We ran r2SCAN+rVV10 on the reaction Al-O + HF → Al-F + H-O of one molecule with one Al-O bond in Al2O3 glass (attack on the Al of an AlO5 unit at one 1.88 Å bond chosen for a low saddle point, leaving O shared by 3 Al at 94° and 131° to that bond) (remark: barely checked against measurements; a learned potential made the glass; probably about 0.2 eV too low, to judge by coupled cluster on molecules; the search is unsure in glasses with a metal) and found that its energy of the transition state with respect to the separated reactants (free molecule and glass) is -0.57 eV.